monoclinic PbZr3O7 (P21/m), substitutional F on the O site (site 6 of 7), on 1 of 28 sublattice sites / hybrid DFT (HSE06) (remark: doubtful: it includes the strain energy of another functional's geometry) / substitution energy: 1.76 eV
rhombohedral La4MgIn3 (R-3m) / r2SCAN+SOC / density of states within about 0.4 eV of the Fermi level: 0.723 states/eV per atom
monoclinic Y5Sc3C2N2S4 (Cm) / DFT (PBEsol) / formation energy: -1.70 eV/atom
orthorhombic Sr4Pd8In3Ga (Fmm2) / DFT (PBEsol) / formation energy: -0.63 eV/atom
rhombohedral TaNb5C3 (R3), substitutional Mo on the Ta site, on 1 of 4 sublattice sites / DFT (PBEsol) / substitution energy: 0.68 eV
triclinic W4Al3InO16 (P-1) / AM05 (remark: doubtful: it includes the strain energy of another functional's geometry) / formation energy: -2.20 eV/atom
monoclinic Y2MnNiO6 (C2/m), neutral H interstitial, supercell of 40 atoms / DFT (r2SCAN) / largest shift of a host atom: 0.136 Å
tetragonal TiAgCuAl (P4mm), (110) surface plane, 6.0 Å thick film / DFT (r2SCAN) / mean distance to the nearest neighbour: 2.589 Å / distance between the film's outermost nuclei: 4.154 Å / shortest distance between two atoms: 2.446 Å